Calculated properties

| formula | space group | system | theory | remark | hole effective mass (harmonic mean over directions) [m_0] |
|---|---|---|---|---|---|
| InGa3Al2P6 | P3m1 | - | SCAN | - | 0.354 |
| GeF2 (germanium(II) fluoride) | Pnma, orthorhombic | +0.75% biaxial strain parallel to (001) | LDA | doubtful | 6.189 |